DFT results

formula & space group & case & functional & γ$_{surf}$ [J/m²] \\
\hline
Ti$_{3}$N$_{2}$ & R-3c, No. 167 & (10-14) facet & r2SCAN & 2.49 \\
Cd$_{4}$OS$_{3}$ & I-42m, No. 121 & (1 0 3) facet & r2SCAN & 0.65 \\
Y$_{2}$MgNi$_{16}$ & R3m, No. 160 & (11-23) facet & r2SCAN & 2.05 \\
Ti6Ge2C & P-3m1 & (0001) surface & r2SCAN & 2.03 \\